{"formula": "aqueous oxidation of the Si-Si bond of Si(OH)3-SiH2CH3 (a cluster model of carbon-doped silicon) by HO2⁻", "case": "multistep oxidation in 1 M etchant with 3 extra explicit solvent waters", "xc": "ωB97M-V/SMD//B3LYP-D4", "remark": "this method missed its lab check; the change with temperature is unreliable", "Gibbs free energy barrier at 80 °C (largest rise from the reactants or any preceding minimum) [kJ/mol]": 40.9, "log10 k (Eyring, per bond, k in s⁻¹, 80 °C, 1 M etchant)": 6.8}
{"formula": "Ti–O bond-breaking reaction of Ti(OH)3-OTi(OH)3 (TiO2 cluster model) in water with NH2OH as the O-nucleophile", "case": "3 added explicit waters, c(etchant) = 1 mol/L, via initial addition of the new group to the metal", "xc": "ωB97M-V/SMD//B3LYP-D4", "remark": "this method missed its lab check; the change with temperature is unreliable; the metal has fewer neighbors than in many solids, so may react far more easily than its film; the metal may hold too few waters; ωB97M-V's barriers on metals are below measured ones; forms with a further bridge, which can be much lower, were left out", "Gibbs free energy barrier at 80 °C (largest rise from the reactants or any preceding minimum) [kJ/mol]": 41.3, "log10 k (Eyring, per bond, k in s⁻¹, 80 °C, 1 M etchant)": 6.8}
{"formula": "Ti-O bond breaking by acid hydrolysis (H3O⁺, aqueous) in the Ti(OH)F2-OTi(OH)3 cluster model of TiO2", "case": "3 more waters included explicitly, 1 mol dm⁻³ etchant, proceeds by hydrolysis", "xc": "ωB97M-V/SMD//B3LYP-D4", "remark": "this method missed its lab check; the change with temperature is unreliable; the metal has fewer neighbors than in many solids, so may react far more easily than its film; the metal may hold too few waters; ωB97M-V's barriers on metals are below measured ones; forms with a further bridge, which can be much lower, were left out", "Gibbs free energy barrier at 80 °C (largest rise from the reactants or any preceding minimum) [kJ/mol]": 46.7, "log10 k (Eyring, per bond, k in s⁻¹, 80 °C, 1 M etchant)": 6.0, "Gibbs free energy barrier at 160 °C (largest rise from the reactants or any preceding minimum) [kJ/mol]": 46.4, "log10 k (Eyring, per bond, k in s⁻¹, 160 °C, 1 M etchant)": 7.4}
{"formula": "the aqueous cleavage of the Hf-N bond of HfF3-NH2 (a cluster model of the oxidised surface of a nitride of Hf) by F⁻", "case": "3 further explicit waters, etchant at 1 mol/L, a path on which the metal first binds the new group", "xc": "ωB97M-V/SMD//B3LYP-D4", "remark": "this method missed its lab check; the change with temperature is unreliable; the metal has fewer neighbors than in many solids, so may react far more easily than its film; the metal may hold too few waters; ωB97M-V's barriers on metals are below measured ones", "Gibbs free energy barrier at 80 °C (largest rise from the reactants or any preceding minimum) [kJ/mol]": 49.5, "log10 k (Eyring, per bond, k in s⁻¹, 80 °C, 1 M etchant)": 5.5}
{"formula": "OH⁻-induced splitting of the Si–N bond of the water-solvated silicon nitride cluster Si(OH)3-NH2", "case": "plus 6 explicit H2O, etchant conc. 1 M, proceeding associatively", "xc": "ωB97M-V/SMD//B3LYP-D4", "remark": "this method missed its lab check; the change with temperature is unreliable; ωB97M-V's Si-N barriers are far below those from measured etch rates", "Gibbs free energy barrier at 80 °C (largest rise from the reactants or any preceding minimum) [kJ/mol]": 49.7, "log10 k (Eyring, per bond, k in s⁻¹, 80 °C, 1 M etchant)": 5.5}
{"formula": "Si-H oxidation in SiH2(SiH3)-H by H2O2 with HCl in water (Si cluster model)", "case": "one-step oxidation by 1 molar preassociated etchant with 3 added explicit waters", "xc": "ωB97M-V/SMD//B3LYP-D4", "remark": "this method missed its lab check; the change with temperature is unreliable; probably too high, as this functional overestimates saddles with a long O-O bond", "Gibbs free energy barrier at 80 °C (largest rise from the reactants or any preceding minimum) [kJ/mol]": 153.3, "log10 of the per-bond transition state theory rate in s⁻¹ at 80 °C with 1 M preformed etchant complex": -9.8}
{"formula": "breaking of the Nb-O bond in a cluster model of Nb2O5, NbO(OH)2-ONbO(OH)2, on reaction with OH⁻ in the aqueous phase", "case": "3 more waters included explicitly, 1 mol dm⁻³ etchant, proceeds by hydrolysis", "xc": "ωB97M-V/SMD//B3LYP-D4", "remark": "this method missed its lab check; the change with temperature is unreliable; rough, as its top isn't a saddle; the metal has fewer neighbors than in many solids, so may react far more easily than its film; the metal may hold too few waters; ωB97M-V's barriers on metals are below measured ones; forms with a further bridge, which can be much lower, were left out", "Gibbs free energy barrier at 80 °C (largest rise from the reactants or any preceding minimum) [kJ/mol]": 24.9, "log10 k (Eyring, per bond, k in s⁻¹, 80 °C, 1 M etchant)": 9.2}
{"formula": "cleavage of the Si–Si bond in the Si cluster model Si(OH)3-SiH(SiH3)2 by aqueous F⁻", "case": "plus 3 explicit H2O, etchant conc. 1 M, proceeding associatively", "xc": "ωB97M-V/SMD//B3LYP-D4", "remark": "this method missed its lab check; the change with temperature is unreliable", "Gibbs free energy barrier at 80 °C (largest rise from the reactants or any preceding minimum) [kJ/mol]": 49.6, "log10 k (Eyring, per bond, k in s⁻¹, 80 °C, 1 M etchant)": 5.5}
{"formula": "the aqueous cleavage of the Si-C bond of Si(OH)3-C6H5 (a cluster model of a low-k film, as made or after a plasma) by acid hydrolysis with H3O⁺", "case": "3 further explicit waters, etchant at 1 mol/L, direct path with no adduct", "xc": "ωB97M-V/SMD//B3LYP-D4", "remark": "this method missed its lab check; the change with temperature is unreliable; probably too high, as the hydronium must stay beside the bond", "Gibbs free energy barrier at 80 °C (largest rise from the reactants or any preceding minimum) [kJ/mol]": 141.2, "log10 k (Eyring, per bond, k in s⁻¹, 80 °C, 1 M etchant)": -8.0, "Gibbs free energy barrier at 160 °C (largest rise from the reactants or any preceding minimum) [kJ/mol]": 157.6, "log10 k (Eyring, per bond, k in s⁻¹, 160 °C, 1 M etchant)": -6.1}
{"formula": "the aqueous cleavage of the Zr-O bond of Zr(OH)F2-OZr(OH)3 (a cluster model of ZrO2) by OH⁻", "case": "3 further explicit waters, etchant at 1 mol/L, hydrolysis", "xc": "ωB97M-V/SMD//B3LYP-D4", "remark": "this method missed its lab check; the change with temperature is unreliable; the metal has fewer neighbors than in many solids, so may react far more easily than its film; the metal may hold too few waters; ωB97M-V's barriers on metals are below measured ones; forms with a further bridge, which can be much lower, were left out", "Gibbs free energy barrier at 80 °C (largest rise from the reactants or any preceding minimum) [kJ/mol]": 64.2, "log10 k (Eyring, per bond, k in s⁻¹, 80 °C, 1 M etchant)": 3.4}
{"formula": "aqueous cleavage of the Si-O bond of SiF-O at a corner of the cube Si8O12, whose other corners bear H (a cluster model of SiO2) by HF with H3O⁺", "case": "3 more waters included explicitly, 1 mol dm⁻³ etchant with its components already associated, proceeds associatively", "xc": "ωB97M-V/SMD//B3LYP-D4", "remark": "this method missed its lab check; the change with temperature is unreliable", "Gibbs free energy barrier at 80 °C (largest rise from the reactants or any preceding minimum) [kJ/mol]": 87.0, "log10 of the per-bond transition state theory rate in s⁻¹ at 80 °C with 1 M preformed etchant complex": 0.0}
{"formula": "the aqueous cleavage of the Sn-O bond of Sn(OH)2F-OSn(OH)3 (a cluster model of SnO2) by HCl", "case": "3 further explicit waters, etchant at 1 mol/L, its parts already together, a path on which the metal first binds the new group", "xc": "ωB97M-V/SMD//B3LYP-D4", "remark": "this method missed its lab check; the change with temperature is unreliable; the metal has fewer neighbors than in many solids, so may react far more easily than its film; the metal may hold too few waters; ωB97M-V's barriers on metals are below measured ones; forms with a further bridge, which can be much lower, were left out", "Gibbs free energy barrier at 80 °C (largest rise from the reactants or any preceding minimum) [kJ/mol]": 50.7, "log10 of the per-bond transition state theory rate in s⁻¹ at 80 °C with 1 M preformed etchant complex": 5.4}